We ran r²SCAN on Al3MgNa (#119) and found that its transport spin polarization (negative if minority spins dominate) is 0.00 %, its smallest principal plasma frequency is 3.42 eV, its max. eigenvalue of the ω_p tensor is 5.99 eV, its ρ_0λ is 16.3 10⁻¹⁶ Ω m², its best-axis ρλ product is 12.8 10⁻¹⁶ Ω m² and its ρ × λ (worst-case axis) is 35.9 10⁻¹⁶ Ω m².